Relaxed structures from a DFT study of C on O's site next to Hf on Ga's site in Ga2O3 (C2/m)

They can include metastable forms and reference structures, such as a clean host or a free molecule. Learned potentials proposed many of the starting structures, and made any amorphous part.

A periodic cell (CGa67HfO101, charge +1), relaxed in HSE06:
170
Lattice="-3.3664 -4.563 -11.2802 -1.3865 -12.168 5.6401 -10.8923 6.084 -5.6401" pbc="T T T"
Ga -13.57 1.512 -15.27
O -13.077 -4.585 -13.479
O -13.112 -1.527 -13.491
O -13.113 1.514 -13.499
Ga -10.205 -0.024 -12.95
Ga -10.209 -3.056 -12.944
O -9.214 -4.574 -12.656
O -9.211 -1.543 -12.659
Ga -13.426 -6.096 -12.307
Ga -13.406 -3.057 -12.329
Ga -13.424 0 -12.33
O -5.407 -4.573 -11.652
O -11.55 -0.007 -11.653
O -11.535 -6.108 -11.602
O -11.548 -3.045 -11.644
O -13.594 -7.614 -10.889
O -7.455 -6.089 -10.937
O -13.583 -4.586 -10.901
O -7.461 -3.054 -10.92
O -13.598 -1.524 -10.924
Ga -11.728 -10.644 -10.206
Ga -11.731 -7.603 -10.173
Ga -5.565 -6.092 -10.233
Ga -11.72 -4.563 -10.196
Ga -5.57 -3.05 -10.236
Ga -11.714 -1.514 -10.241
Ga -11.728 1.529 -10.245
O -9.79 1.531 -9.953
O -3.654 -6.097 -9.928
O -9.806 -4.527 -9.934
O -9.802 -1.509 -9.918
Ga -8.821 -9.178 -9.705
O -9.79 -7.608 -9.726
Ga -8.823 -6.037 -9.706
Ga -8.805 -3.017 -9.625
Ga -8.815 0.004 -9.631
O -12.075 -12.177 -9.082
O -5.918 -7.613 -9.052
O -5.903 -4.574 -9.083
O -12.06 -3.024 -9.073
O -5.909 -1.53 -9.077
O -12.044 0.018 -9.083
O -11.961 3.086 -9.086
O -12.008 -9.129 -9.018
O -12.007 -6.081 -9.011
O -8.334 -12.224 -7.858
O -8.336 -9.253 -7.924
O -8.337 -5.956 -7.923
O -8.339 -2.984 -7.852
O -8.356 0.033 -7.858
Ga -5.447 -13.694 -7.296
Ga -5.434 -10.671 -7.302
Ga -5.336 -7.619 -7.305
Ga -5.458 -4.563 -7.305
Ga -11.599 -3.018 -7.298
Ga -5.47 -1.519 -7.298
Ga -11.596 0.016 -7.305
Ga -11.582 3.057 -7.292
Ga -11.584 -9.121 -7.212
Ga -11.587 -6.088 -7.207
O -4.444 -12.185 -7.007
O -10.587 -10.693 -7.022
O -4.423 -9.164 -7.008
O -4.441 -6.066 -7.012
O -10.593 -4.516 -7.013
O -4.483 -3.04 -7.009
O -10.605 -1.498 -7.013
O -10.605 1.533 -7.015
O -10.583 4.572 -7.039
Hf -8.594 -7.605 -6.799
Ga -8.684 -13.73 -6.69
Ga -8.681 -10.749 -6.684
Ga -8.692 -4.461 -6.679
Ga -2.582 -3.059 -6.709
Ga -8.696 -1.475 -6.688
Ga -8.699 1.544 -6.705
C -10.707 -7.603 -6.351
O -6.793 -13.706 -6.003
O -6.78 -10.677 -6.013
O -13.031 -9.172 -5.983
O -6.683 -7.613 -5.981
O -13.033 -6.03 -5.978
O -6.794 -4.542 -6.006
O -6.809 -1.503 -5.997
O -6.821 1.546 -6.02
O -8.842 -12.191 -5.274
O -8.745 -9.188 -5.253
O -2.729 -4.575 -5.272
O -8.852 -3.021 -5.265
O -2.776 -1.515 -5.274
O -8.859 0.011 -5.279
O -8.858 3.048 -5.306
O -8.749 -6.027 -5.246
O -11.037 -7.6 -4.837
Ga -13.221 -7.6 -4.656
Ga -6.946 -12.186 -4.592
Ga -6.967 -3.026 -4.588
Ga -6.986 0.008 -4.588
Ga -6.972 3.043 -4.602
Ga -6.897 -9.16 -4.543
Ga -6.907 -6.049 -4.534
O -5.047 -15.219 -4.275
O -5.038 -12.175 -4.27
O -5.011 -9.135 -4.267
O -5.024 -6.084 -4.255
O -11.176 -4.56 -4.299
O -5.067 -3.046 -4.252
O -11.185 -1.518 -4.266
O -5.081 0.012 -4.266
O -11.18 1.519 -4.263
Ga -4.065 -13.7 -3.971
Ga -4.04 -10.663 -3.976
Ga -10.139 -9.167 -4.044
Ga -4.031 -7.608 -3.978
Ga -10.14 -6.031 -4.032
Ga -4.055 -4.554 -3.98
Ga -10.203 -3.032 -3.968
Ga -4.11 -1.512 -3.978
Ga -10.194 -0.002 -3.969
Ga -10.183 3.036 -3.989
O -7.276 -10.667 -3.422
O -7.271 -7.605 -3.432
O -7.285 -4.54 -3.406
O -7.305 -1.519 -3.422
O -7.321 1.527 -3.437
O -9.79 -9.083 -2.268
O -9.779 -6.104 -2.254
O -3.623 -13.689 -2.196
O -3.614 -10.638 -2.2
O -3.59 -7.602 -2.202
O -3.582 -4.552 -2.211
O -9.727 -3.054 -2.195
O -3.594 -1.527 -2.221
O -3.585 1.497 -2.217
Ga -6.839 -10.641 -1.644
Ga -6.832 -7.594 -1.648
Ga -6.836 -4.551 -1.632
Ga -6.851 -1.524 -1.648
O -5.87 -12.167 -1.358
O -5.852 -9.117 -1.367
O -5.84 -6.071 -1.372
O -11.98 -4.563 -1.368
O -5.855 -3.034 -1.297
Ga -3.971 -12.152 -1.059
Ga -3.921 -6.083 -1.059
Ga -3.922 -3.041 -1.062
Ga -3.928 -0.01 -1.061
Ga -3.94 -9.12 -1.039
Ga -10.07 -7.596 -1.048
Ga -10.073 -4.564 -1.038
O -2.051 -9.114 -0.361
O -8.199 -7.6 -0.382
O -2.043 -6.074 -0.365
O -2.038 -3.038 -0.359
O -8.183 -4.567 -0.338
O -4.087 -4.559 0.345
O -4.128 -10.621 0.379
O -4.096 -7.597 0.365
O -10.236 -6.075 0.355
Ga -2.227 -10.644 1.04
Ga -2.206 -7.61 1.045
Ga -2.197 -4.571 1.049
O -6.446 -6.121 1.34
O -6.455 -9.128 1.369
Ga -5.469 -10.644 1.659
Ga -5.442 -7.629 1.653
O -2.453 -12.201 2.194
O -2.53 -9.135 2.207
O -2.532 -6.089 2.205
Ga -2.075 -12.165 3.987

A periodic cell (CGa67HfO101, charge -1), relaxed in HSE06:
170
Lattice="-3.3664 -4.563 -11.2802 -1.3865 -12.168 5.6401 -10.8923 6.084 -5.6401" pbc="T T T"
Ga -13.511 1.553 -15.252
O -13.071 -4.567 -13.49
O -13.08 -1.531 -13.458
O -13.093 1.523 -13.461
Ga -10.162 -3.039 -12.932
Ga -10.245 0.028 -12.946
O -9.257 -1.475 -12.658
O -9.153 -4.553 -12.641
Ga -13.409 -6.086 -12.336
Ga -13.408 -3.057 -12.318
Ga -13.44 0.002 -12.312
C -5.463 -4.491 -11.666
O -11.52 -6.066 -11.646
O -11.527 -3.041 -11.642
O -11.567 0.018 -11.627
O -13.588 -7.577 -10.922
O -13.581 -4.555 -10.918
O -7.538 -2.832 -10.898
O -13.6 -1.518 -10.903
O -7.583 -6.322 -10.821
Ga -5.563 -3.012 -10.37
Ga -11.728 -10.644 -10.237
Ga -11.744 -7.61 -10.228
Hf -5.629 -5.98 -10.181
Ga -11.703 -4.55 -10.239
Ga -11.723 -1.506 -10.219
Ga -11.728 1.531 -10.217
O -9.87 -7.648 -9.874
O -9.803 -4.543 -9.897
O -9.84 -1.489 -9.873
O -9.814 1.529 -9.9
O -3.577 -6.095 -9.837
Ga -8.819 -9.13 -9.617
Ga -8.919 -6.112 -9.587
Ga -8.818 -3.006 -9.618
Ga -8.816 0.011 -9.629
O -12.087 -12.161 -9.082
O -12.109 -9.133 -9.069
O -12.045 -6.071 -9.079
O -12.06 -3.033 -9.07
O -5.86 -1.52 -9.121
O -12.08 0.015 -9.058
O -12.06 3.047 -9.064
O -5.892 -7.751 -8.996
O -6.032 -4.511 -8.884
O -8.391 -12.129 -7.854
O -8.345 -0.002 -7.854
O -8.377 -9.115 -7.84
O -8.388 -6.091 -7.83
O -8.388 -3.037 -7.832
Ga -5.431 -10.67 -7.293
Ga -11.616 -9.111 -7.304
Ga -11.601 -6.073 -7.302
Ga -11.586 -3.031 -7.3
Ga -5.452 -1.53 -7.343
Ga -11.591 0.011 -7.292
Ga -11.584 3.059 -7.29
Ga -5.43 -7.656 -7.237
Ga -5.436 -4.549 -7.175
O -10.549 4.551 -7.055
O -4.426 -12.178 -7.025
O -10.633 -10.627 -7.014
O -4.426 -9.162 -6.971
O -10.623 -7.598 -7.012
O -4.461 -6.102 -7.001
O -10.608 -4.557 -7.011
O -4.445 -3.027 -6.976
O -10.605 -1.51 -7
O -10.594 1.525 -7.012
Ga -8.723 -13.645 -6.681
Ga -8.707 -10.629 -6.684
Ga -8.706 -7.604 -6.672
Ga -8.696 -4.561 -6.685
Ga -2.538 -3.026 -6.684
Ga -8.684 -1.519 -6.688
Ga -8.681 1.516 -6.698
O -6.793 -13.556 -6.056
O -6.789 -10.613 -6.015
O -12.946 -9.117 -5.991
O -6.801 -7.606 -5.985
O -12.94 -6.072 -6.019
O -6.821 -4.574 -5.953
O -6.79 -1.53 -6.026
O -6.791 1.507 -6.016
O -8.865 -12.099 -5.28
O -8.857 -9.116 -5.278
O -8.86 -6.093 -5.272
O -2.725 -4.561 -5.26
O -8.845 -3.036 -5.267
O -2.711 -1.515 -5.282
O -8.838 -0.011 -5.278
O -8.837 3.015 -5.279
Ga -6.945 -12.155 -4.624
Ga -6.957 -9.127 -4.599
Ga -13.099 -7.601 -4.583
Ga -6.98 -6.091 -4.571
Ga -6.977 -3.047 -4.574
Ga -6.951 -0.002 -4.607
Ga -6.973 3.046 -4.597
O -5.022 -12.146 -4.282
O -5.04 -9.116 -4.266
O -11.178 -7.613 -4.284
O -5.054 -6.089 -4.268
O -11.166 -4.559 -4.29
O -5.067 -3.074 -4.295
O -11.171 -1.531 -4.267
O -5.042 -0.001 -4.309
O -11.158 1.508 -4.261
O -4.996 -15.186 -4.213
Ga -4.036 -13.664 -3.975
Ga -4.04 -10.631 -3.991
Ga -10.197 -9.129 -3.979
Ga -4.054 -7.6 -3.969
Ga -10.207 -6.089 -3.978
Ga -4.062 -4.572 -3.96
Ga -10.185 -3.048 -3.971
Ga -4.085 -1.546 -4.027
Ga -10.18 -0.017 -3.979
Ga -10.142 3.01 -3.955
O -7.289 -10.647 -3.45
O -7.302 -7.617 -3.43
O -7.318 -4.574 -3.42
O -7.261 -1.512 -3.43
O -7.271 1.517 -3.432
O -3.688 -1.592 -2.252
O -3.701 1.647 -2.305
O -3.57 -13.671 -2.199
O -3.586 -10.64 -2.218
O -9.703 -9.142 -2.215
O -3.601 -7.605 -2.196
O -9.693 -6.089 -2.222
O -3.625 -4.587 -2.188
O -9.673 -3.033 -2.214
Ga -6.84 -10.66 -1.678
Ga -6.848 -7.625 -1.656
Ga -6.862 -4.585 -1.651
Ga -6.79 -1.509 -1.649
O -5.846 -12.176 -1.393
O -5.848 -9.14 -1.391
O -5.867 -6.103 -1.367
O -11.91 -4.539 -1.43
O -5.881 -3.074 -1.364
Ga -3.825 0.065 -1.228
Ga -3.931 -12.16 -1.056
Ga -3.933 -9.132 -1.053
Ga -10.065 -7.607 -1.071
Ga -10.055 -4.563 -1.07
Ga -3.951 -6.1 -1.024
Ga -3.973 -3.067 -1.035
O -2.041 -9.125 -0.368
O -8.196 -7.611 -0.371
O -2.039 -6.107 -0.353
O -8.197 -4.573 -0.355
O -2.046 -3.119 -0.367
O -4.101 -10.641 0.333
O -10.228 -6.087 0.346
O -4.105 -7.619 0.368
O -4.107 -4.626 0.379
Ga -2.196 -10.656 1.043
Ga -2.199 -7.632 1.047
Ga -2.196 -4.622 1.052
O -6.461 -9.087 1.3
O -6.457 -6.078 1.368
Ga -5.484 -10.613 1.575
Ga -5.458 -7.592 1.656
O -2.488 -12.167 2.171
O -2.53 -9.141 2.196
O -2.525 -6.13 2.215
Ga -2.1 -12.147 4
Ga -2.063 -9.14 3.974

A periodic cell (CGa67HfO101, charge +1), relaxed in DD-r2SCAN (26.5% exact exchange):
170
Lattice="-3.3153 -4.5262 -11.2031 -1.3831 -12.0698 5.6015 -10.7797 6.0349 -5.6015" pbc="T T T"
Ga -13.409 1.499 -15.165
O -12.92 -4.549 -13.387
O -12.956 -1.516 -13.399
O -12.957 1.501 -13.407
Ga -10.093 -3.033 -12.857
Ga -10.091 -0.026 -12.863
O -9.101 -4.538 -12.572
O -9.099 -1.532 -12.575
Ga -13.275 -6.048 -12.223
Ga -13.256 -3.034 -12.244
Ga -13.272 0 -12.244
O -5.332 -4.537 -11.568
O -11.414 -3.022 -11.561
O -11.417 -0.009 -11.569
O -11.4 -6.061 -11.519
O -7.366 -6.041 -10.865
O -13.452 -1.512 -10.854
O -13.448 -7.553 -10.82
O -13.437 -4.55 -10.832
O -7.373 -3.031 -10.849
Ga -5.496 -6.043 -10.163
Ga -5.5 -3.026 -10.166
Ga -11.585 -1.503 -10.171
Ga -11.599 1.515 -10.175
Ga -11.601 -10.562 -10.139
Ga -11.601 -7.543 -10.107
Ga -11.593 -4.525 -10.129
O -3.603 -6.049 -9.856
O -9.698 -4.489 -9.864
O -9.682 1.518 -9.884
O -9.694 -1.497 -9.848
Ga -8.716 -9.108 -9.639
O -9.68 -7.548 -9.645
Ga -8.718 -5.986 -9.639
Ga -8.699 -2.993 -9.558
Ga -8.71 0.003 -9.565
O -11.954 -12.081 -9.02
O -11.89 -9.058 -8.961
O -5.854 -7.552 -8.987
O -11.889 -6.031 -8.954
O -5.837 -4.537 -9.02
O -11.94 -3 -9.012
O -5.844 -1.518 -9.014
O -11.922 0.016 -9.02
O -11.837 3.06 -9.024
O -8.228 -9.192 -7.873
O -8.229 -5.896 -7.872
O -8.232 -12.128 -7.804
O -8.237 -2.959 -7.798
O -8.254 0.032 -7.805
Ga -5.374 -10.586 -7.252
Ga -5.272 -7.558 -7.254
Ga -5.397 -4.525 -7.255
Ga -11.478 0.015 -7.255
Ga -5.387 -13.584 -7.246
Ga -11.474 -9.055 -7.169
Ga -11.477 -6.033 -7.164
Ga -11.483 -2.992 -7.25
Ga -5.41 -1.507 -7.249
Ga -11.465 3.032 -7.242
O -4.386 -12.088 -6.962
O -10.474 -10.609 -6.979
O -4.365 -9.092 -6.963
O -4.383 -6.016 -6.967
O -10.48 -4.479 -6.97
O -4.425 -3.015 -6.964
O -10.49 -1.486 -6.968
O -10.49 1.52 -6.97
O -10.469 4.534 -6.992
Hf -8.501 -7.544 -6.763
Ga -2.544 -3.033 -6.661
Ga -8.602 1.531 -6.659
Ga -8.587 -13.62 -6.643
Ga -8.584 -10.664 -6.637
Ga -8.595 -4.424 -6.632
Ga -8.6 -1.463 -6.641
C -10.6 -7.543 -6.323
O -6.715 -13.597 -5.958
O -6.701 -10.594 -5.967
O -6.714 -4.503 -5.96
O -6.731 -1.49 -5.953
O -6.742 1.533 -5.975
O -12.894 -9.101 -5.94
O -6.603 -7.551 -5.936
O -12.896 -5.979 -5.935
O -8.766 3.023 -5.274
O -8.751 -12.094 -5.241
O -8.655 -9.118 -5.222
O -8.659 -5.974 -5.215
O -2.696 -4.539 -5.239
O -8.76 -2.995 -5.233
O -2.737 -1.504 -5.242
O -8.768 0.012 -5.247
O -10.929 -7.539 -4.797
Ga -6.872 -12.089 -4.56
Ga -13.077 -7.539 -4.625
Ga -6.893 -3.001 -4.558
Ga -6.911 0.007 -4.558
Ga -6.898 3.017 -4.572
Ga -6.825 -9.086 -4.514
Ga -6.834 -6.001 -4.506
O -11.064 -4.523 -4.268
O -4.992 -15.097 -4.243
O -4.983 -12.077 -4.237
O -4.956 -9.062 -4.235
O -4.969 -6.036 -4.222
O -5.011 -3.021 -4.219
O -11.072 -1.505 -4.234
O -5.025 0.011 -4.234
O -11.068 1.507 -4.23
Ga -10.035 -9.091 -4.018
Ga -10.036 -5.985 -4.005
Ga -4.004 -4.518 -3.952
Ga -4.055 -1.5 -3.951
Ga -10.073 3.011 -3.961
Ga -4.012 -13.59 -3.944
Ga -3.988 -10.577 -3.949
Ga -3.979 -7.547 -3.95
Ga -10.093 -3.007 -3.941
Ga -10.084 -0.002 -3.941
O -7.208 -10.582 -3.398
O -7.203 -7.544 -3.41
O -7.216 -4.503 -3.383
O -7.236 -1.507 -3.399
O -7.253 1.514 -3.414
O -9.686 -9.01 -2.254
O -3.574 -13.579 -2.181
O -3.567 -10.553 -2.185
O -3.542 -7.541 -2.187
O -9.675 -6.055 -2.24
O -3.534 -4.515 -2.196
O -9.621 -3.03 -2.182
O -3.545 -1.515 -2.205
O -3.537 1.484 -2.202
Ga -6.774 -10.555 -1.633
Ga -6.767 -7.532 -1.638
Ga -6.771 -4.514 -1.623
Ga -6.787 -1.512 -1.639
O -5.809 -12.07 -1.351
O -5.791 -9.044 -1.361
O -5.778 -6.022 -1.365
O -11.861 -4.527 -1.362
O -5.793 -3.01 -1.289
Ga -3.929 -12.055 -1.05
Ga -3.879 -6.035 -1.051
Ga -3.879 -3.017 -1.054
Ga -3.885 -0.01 -1.053
Ga -3.898 -9.047 -1.031
Ga -9.972 -7.535 -1.042
Ga -9.973 -4.528 -1.032
O -2.028 -9.04 -0.355
O -8.118 -7.539 -0.377
O -2.019 -6.026 -0.358
O -2.014 -3.014 -0.352
O -8.1 -4.529 -0.333
O -10.141 -6.027 0.347
O -4.051 -4.523 0.339
O -4.091 -10.535 0.373
O -4.06 -7.535 0.359
Ga -2.207 -10.557 1.034
Ga -2.187 -7.547 1.037
Ga -2.179 -4.534 1.043
O -6.389 -6.074 1.333
O -6.398 -9.055 1.362
Ga -5.415 -10.559 1.649
Ga -5.387 -7.569 1.644
O -2.438 -12.103 2.179
O -2.516 -9.06 2.193
O -2.517 -6.04 2.19
Ga -2.066 -12.066 3.959

A periodic cell (CGa67HfO101, charge -1), relaxed in DD-r2SCAN (26.5% exact exchange):
170
Lattice="-3.3153 -4.5262 -11.2031 -1.3831 -12.0698 5.6015 -10.7797 6.0349 -5.6015" pbc="T T T"
Ga -13.348 1.541 -15.147
O -12.915 -4.532 -13.397
O -12.921 -1.522 -13.365
O -12.934 1.51 -13.369
Ga -10.128 0.027 -12.857
Ga -10.045 -3.016 -12.841
O -9.041 -4.519 -12.554
O -9.143 -1.463 -12.572
Ga -13.258 -6.04 -12.249
Ga -13.256 -3.034 -12.232
Ga -13.288 0 -12.229
O -11.386 -6.02 -11.56
C -5.381 -4.456 -11.585
O -11.392 -3.018 -11.556
O -11.432 0.016 -11.543
O -13.441 -7.519 -10.851
O -7.5 -6.27 -10.758
O -13.434 -4.521 -10.846
O -7.447 -2.812 -10.825
O -13.454 -1.508 -10.833
Ga -5.493 -2.99 -10.288
Ga -11.596 -10.561 -10.167
Ga -11.615 -7.551 -10.158
Ga -11.576 -4.515 -10.167
Ga -11.594 -1.496 -10.15
Hf -5.553 -5.931 -10.114
Ga -11.597 1.516 -10.148
O -9.759 -7.59 -9.802
O -3.516 -6.05 -9.763
O -9.695 -4.507 -9.823
O -9.729 -1.48 -9.801
O -9.703 1.514 -9.827
Ga -8.709 -9.058 -9.55
Ga -8.707 0.007 -9.561
Ga -8.814 -6.064 -9.521
Ga -8.71 -2.985 -9.549
O -5.797 -1.505 -9.054
O -11.963 -12.065 -9.02
O -11.984 -9.062 -9.007
O -11.921 -6.024 -9.015
O -11.937 -3.01 -9.007
O -11.955 0.012 -8.996
O -11.936 3.02 -9.003
O -5.833 -7.697 -8.931
O -5.965 -4.458 -8.826
O -8.286 -12.032 -7.799
O -8.275 -9.044 -7.786
O -8.283 -6.044 -7.779
O -8.286 -3.013 -7.776
O -8.241 -0.004 -7.798
Ga -11.495 -9.038 -7.254
Ga -11.481 -6.025 -7.252
Ga -5.39 -1.518 -7.289
Ga -5.37 -10.586 -7.243
Ga -5.369 -7.596 -7.188
Ga -11.466 -3.009 -7.25
Ga -11.472 0.009 -7.243
Ga -11.464 3.032 -7.241
Ga -5.373 -4.51 -7.127
O -4.368 -12.083 -6.979
O -10.515 -10.543 -6.968
O -10.505 -7.538 -6.966
O -4.404 -6.053 -6.961
O -10.49 -4.522 -6.965
O -10.489 -1.499 -6.953
O -10.477 1.511 -6.966
O -10.429 4.51 -7.014
O -4.367 -9.091 -6.926
O -4.384 -3.001 -6.929
Ga -8.582 1.502 -6.65
Ga -8.623 -13.537 -6.633
Ga -8.609 -10.545 -6.637
Ga -8.607 -7.545 -6.627
Ga -8.597 -4.526 -6.638
Ga -2.497 -3.003 -6.638
Ga -8.587 -1.508 -6.639
O -6.713 -13.449 -6.007
O -6.709 -10.528 -5.97
O -12.801 -6.025 -5.972
O -6.71 -1.519 -5.978
O -6.711 1.493 -5.969
O -12.806 -9.046 -5.946
O -6.722 -7.546 -5.941
O -6.741 -4.538 -5.911
O -8.772 -12.003 -5.246
O -8.764 -9.044 -5.244
O -8.767 -6.045 -5.24
O -2.69 -4.527 -5.23
O -8.753 -3.013 -5.233
O -2.675 -1.505 -5.249
O -8.746 -0.012 -5.243
O -8.742 2.988 -5.247
Ga -6.871 -12.057 -4.591
Ga -6.883 -9.055 -4.567
Ga -12.965 -7.543 -4.552
Ga -6.877 -0.004 -4.573
Ga -6.896 3.019 -4.565
Ga -6.904 -6.043 -4.541
Ga -6.902 -3.024 -4.543
O -11.064 -7.554 -4.251
O -11.053 -4.525 -4.257
O -5.011 -3.051 -4.264
O -4.986 -0.003 -4.276
O -4.942 -15.062 -4.177
O -4.968 -12.048 -4.248
O -4.984 -9.044 -4.234
O -4.997 -6.042 -4.238
O -11.059 -1.522 -4.234
O -11.045 1.493 -4.228
Ga -3.988 -10.545 -3.961
Ga -10.096 -6.042 -3.95
Ga -4.032 -1.535 -3.999
Ga -3.984 -13.552 -3.946
Ga -10.086 -9.058 -3.95
Ga -4.001 -7.54 -3.941
Ga -4.009 -4.537 -3.933
Ga -10.074 -3.026 -3.941
Ga -10.07 -0.02 -3.95
Ga -10.027 2.981 -3.926
O -7.22 -10.562 -3.424
O -7.231 -7.557 -3.406
O -7.248 -4.54 -3.398
O -7.191 -1.502 -3.404
O -7.201 1.504 -3.406
O -3.658 1.631 -2.286
O -3.519 -13.561 -2.184
O -3.537 -10.556 -2.201
O -9.594 -9.07 -2.199
O -3.552 -7.547 -2.182
O -9.585 -6.042 -2.208
O -3.576 -4.554 -2.174
O -9.566 -3.01 -2.198
O -3.643 -1.583 -2.237
Ga -6.774 -10.576 -1.665
Ga -6.781 -7.566 -1.645
Ga -6.798 -4.552 -1.642
Ga -6.725 -1.5 -1.636
O -5.782 -12.078 -1.383
O -5.785 -9.069 -1.382
O -5.804 -6.057 -1.361
O -11.787 -4.504 -1.426
O -5.82 -3.054 -1.359
Ga -3.786 0.06 -1.215
Ga -9.961 -7.548 -1.062
Ga -9.951 -4.528 -1.061
Ga -3.887 -12.064 -1.046
Ga -3.889 -9.06 -1.044
Ga -3.907 -6.053 -1.017
Ga -3.93 -3.047 -1.029
O -2.016 -9.055 -0.36
O -8.111 -7.551 -0.364
O -2.022 -3.101 -0.361
O -2.014 -6.061 -0.347
O -8.113 -4.539 -0.348
O -4.061 -10.558 0.33
O -10.132 -6.039 0.339
O -4.065 -7.561 0.362
O -4.069 -4.592 0.372
Ga -2.176 -10.572 1.037
Ga -2.179 -7.573 1.04
Ga -2.176 -4.587 1.045
O -6.399 -9.016 1.295
O -6.396 -6.031 1.362
Ga -5.427 -10.53 1.566
Ga -5.4 -7.533 1.646
O -2.473 -12.072 2.158
O -2.517 -9.069 2.184
O -2.511 -6.084 2.2
Ga -2.054 -9.07 3.949
Ga -2.081 -12.053 3.97

A periodic cell (CGa67HfO101, charge +1), relaxed in r2SCAN:
170
Lattice="-3.3555 -4.5596 -11.2827 -1.3864 -12.1589 5.6413 -10.8701 6.0794 -5.6413" pbc="T T T"
Ga -13.532 1.51 -15.27
O -13.029 -4.582 -13.481
O -13.065 -1.527 -13.493
O -13.067 1.512 -13.502
Ga -10.185 -0.026 -12.956
Ga -10.188 -3.055 -12.95
O -9.188 -4.571 -12.663
O -9.186 -1.544 -12.666
Ga -13.394 -6.092 -12.31
Ga -13.376 -3.056 -12.331
Ga -13.392 0 -12.333
O -11.503 -6.105 -11.597
O -5.388 -4.571 -11.648
O -11.517 -3.044 -11.64
O -11.52 -0.008 -11.649
O -13.567 -7.608 -10.898
O -7.438 -6.086 -10.945
O -13.557 -4.582 -10.911
O -7.444 -3.054 -10.928
O -13.572 -1.524 -10.933
Ga -11.703 -10.639 -10.209
Ga -11.706 -7.599 -10.175
Ga -5.551 -6.087 -10.234
Ga -11.696 -4.559 -10.199
Ga -5.555 -3.048 -10.237
Ga -11.688 -1.514 -10.243
Ga -11.701 1.526 -10.247
O -9.768 1.53 -9.951
O -3.643 -6.094 -9.928
O -9.786 -4.522 -9.931
O -9.781 -1.508 -9.915
Ga -8.796 -9.175 -9.706
O -9.769 -7.603 -9.694
Ga -8.797 -6.03 -9.707
Ga -8.778 -3.015 -9.622
Ga -8.789 0.004 -9.629
O -12.067 -12.17 -9.084
O -5.921 -7.608 -9.053
O -5.902 -4.571 -9.085
O -12.052 -3.022 -9.076
O -5.91 -1.529 -9.078
O -12.034 0.017 -9.085
O -11.952 3.081 -9.089
O -12.003 -9.125 -9.023
O -12.002 -6.075 -9.016
O -8.296 -12.217 -7.858
O -8.294 -9.258 -7.929
O -8.296 -5.941 -7.927
O -8.301 -2.982 -7.852
O -8.318 0.031 -7.859
Ga -5.439 -13.684 -7.3
Ga -5.426 -10.664 -7.307
Ga -5.327 -7.614 -7.308
Ga -5.448 -4.558 -7.309
Ga -11.58 -3.015 -7.303
Ga -5.461 -1.517 -7.302
Ga -11.575 0.015 -7.309
Ga -11.562 3.054 -7.296
Ga -11.564 -9.116 -7.221
Ga -11.567 -6.083 -7.216
O -10.556 4.568 -7.053
O -4.429 -12.177 -7.014
O -10.563 -10.686 -7.032
O -4.41 -9.158 -7.014
O -4.428 -6.061 -7.018
O -10.569 -4.513 -7.022
O -4.468 -3.037 -7.014
O -10.58 -1.497 -7.019
O -10.58 1.531 -7.022
Hf -8.572 -7.6 -6.824
Ga -8.663 -13.72 -6.691
Ga -8.66 -10.741 -6.684
Ga -8.671 -4.459 -6.679
Ga -2.571 -3.056 -6.71
Ga -8.676 -1.475 -6.688
Ga -8.677 1.541 -6.707
C -10.679 -7.598 -6.378
O -6.774 -13.697 -5.998
O -6.761 -10.671 -6.008
O -12.999 -9.168 -5.982
O -6.67 -7.607 -5.979
O -13.001 -6.024 -5.977
O -6.773 -4.537 -5.999
O -6.789 -1.501 -5.992
O -6.801 1.544 -6.015
O -8.826 -12.184 -5.28
O -8.729 -9.181 -5.265
O -8.733 -6.023 -5.258
O -2.724 -4.573 -5.28
O -8.835 -3.017 -5.271
O -2.766 -1.515 -5.282
O -8.843 0.012 -5.286
O -8.841 3.046 -5.313
O -11.021 -7.595 -4.833
Ga -13.184 -7.595 -4.656
Ga -6.932 -12.177 -4.591
Ga -6.952 -3.024 -4.588
Ga -6.97 0.008 -4.589
Ga -6.957 3.04 -4.603
Ga -6.886 -9.152 -4.547
Ga -6.895 -6.047 -4.539
O -5.036 -15.208 -4.271
O -5.028 -12.166 -4.266
O -5.002 -9.128 -4.265
O -5.014 -6.081 -4.252
O -11.154 -4.558 -4.296
O -11.163 -1.517 -4.262
O -5.068 0.011 -4.261
O -11.158 1.518 -4.259
O -5.055 -3.043 -4.245
Ga -4.049 -13.689 -3.969
Ga -4.026 -10.655 -3.975
Ga -10.112 -9.158 -4.043
Ga -4.017 -7.603 -3.976
Ga -10.113 -6.029 -4.031
Ga -4.04 -4.552 -3.979
Ga -10.176 -3.03 -3.965
Ga -4.091 -1.511 -3.977
Ga -10.167 -0.003 -3.966
Ga -10.155 3.033 -3.987
O -7.279 -10.659 -3.423
O -7.273 -7.6 -3.434
O -7.286 -4.537 -3.407
O -7.305 -1.518 -3.422
O -7.322 1.525 -3.438
O -9.752 -9.077 -2.268
O -9.74 -6.099 -2.254
O -3.596 -13.679 -2.196
O -3.59 -10.63 -2.201
O -3.564 -7.597 -2.203
O -3.556 -4.549 -2.212
O -9.689 -3.052 -2.195
O -3.567 -1.526 -2.221
O -3.557 1.495 -2.217
Ga -6.822 -7.588 -1.653
Ga -6.841 -1.523 -1.651
Ga -6.828 -10.633 -1.648
Ga -6.826 -4.548 -1.636
O -5.856 -12.158 -1.363
O -5.838 -9.11 -1.373
O -5.825 -6.067 -1.377
O -11.954 -4.56 -1.375
O -5.842 -3.032 -1.293
Ga -3.96 -12.144 -1.059
Ga -3.911 -6.079 -1.06
Ga -3.911 -3.039 -1.064
Ga -3.917 -0.01 -1.062
Ga -3.93 -9.114 -1.04
Ga -10.049 -7.591 -1.05
Ga -10.052 -4.56 -1.039
O -2.043 -9.108 -0.355
O -8.18 -7.594 -0.376
O -2.035 -6.07 -0.359
O -2.03 -3.037 -0.352
O -8.162 -4.562 -0.331
O -10.22 -6.071 0.348
O -4.082 -4.556 0.339
O -4.122 -10.613 0.372
O -4.091 -7.591 0.359
Ga -2.222 -10.636 1.041
Ga -2.202 -7.604 1.045
Ga -2.193 -4.568 1.051
O -6.436 -6.119 1.345
O -6.445 -9.121 1.374
Ga -5.453 -10.637 1.663
Ga -5.426 -7.624 1.658
O -2.465 -12.191 2.194
O -2.542 -9.127 2.207
O -2.543 -6.085 2.205
Ga -2.077 -12.156 3.985
